Calculated properties

When NbSn₂ in Fddd is calculated with LDA, the longest distance from Nb to its first shell of neighbours is 2.922 Å.
When HfNb₃O₈ in Immm is calculated with r²SCAN, the longest distance from Nb to its first shell of neighbours is 2.139 Å.
When orthorhombic perovskite potassium metaniobate ((100) in-plane biaxial strain of +1%) is calculated with GGA-PBEsol, the longest distance from Nb to its first shell of neighbours is 2.195 Å and the strain normal to the (100) plane is -0.498 %.
When NbZrTi₂Si₄ in Pmmm (+1.6% [001] uniaxial strain) is calculated with GGA-PBEsol, the longest distance from Nb to its first shell of neighbours is 3.003 Å and the mean transverse strain is -0.666 %.
We ran r²SCAN on TaNb4N5 in Cm (+3% biaxial strain in the (001) plane) and found that its longest distance from Nb to its first shell of neighbours is 2.307 Å and its strain normal to the (001) plane is -1.669 %.
When Hf₂ZrNbO₈ in Pmm2 ((001) in-plane biaxial strain of +1.5%) is calculated with GGA-PBE, the longest distance from Nb to its first shell of neighbours is 2.062 Å and the strain normal to the (001) plane is -0.624 %.
When HfZr₂Nb₂N₅ in Immm ((001) in-plane biaxial strain of +3%) is calculated with GGA-PBEsol, the longest distance from Nb to its first shell of neighbours is 2.306 Å and the strain normal to the (001) plane is -2.294 %.
We ran r²SCAN on Nb₄AsP₃ in Pmm2 ((001) in-plane biaxial strain of -1%) and found that its longest distance from Nb to its first shell of neighbours is 2.613 Å and its strain normal to the (001) plane is 0.927 %.